| Compound | Space group | Method | Theoretical bandgap energy [eV] |
|---|---|---|---|
| CuRuTi₂ | P4mm, #99 | r2SCAN+D3(BJ) | 0.00 |